Computed values

Within DFT (PBEsol), Sn at the Sb position (Sn_Sb) (site 6 of 6) in Al5 In1 Sb6 (space group #6) (1 in 12) is found to have a theoretical widest gap near the Fermi level of 0.775 eV and a theoretical gap between filled and empty levels of 0.000 eV.
Hg at the Al position (Hg_Al) in Al1 O8 Sc1 Ta2 (space group #10) (1 in 4) was studied in hybrid DFT (HSE06), where its theoretical widest gap near the Fermi level equals 2.390 eV, its theoretical gap between filled and empty levels equals 1.513 eV, its net spin moment of the cell equals 1 μB and its largest spin moment on one atom equals 0.253 μB.
silica (SiO2) (space group #12) was studied in AM05, where its theoretical widest gap near the Fermi level equals 6.447 eV and its theoretical gap between filled and empty levels equals 6.447 eV. Experiment gives SiO2 (amorphous, fused silica) a band gap of 9.0 eV (298 K).
Within hybrid DFT (HSE06), N at the O position (N_O) (site 2 of 2) in Ge2 Lu1 O8 Ta1 (space group #82) (1 in 16) is found to have a theoretical widest gap near the Fermi level of 2.855 eV, a theoretical gap between filled and empty levels of 2.855 eV, a net spin moment of the cell of 1 μB and a largest spin moment on one atom of 0.649 μB.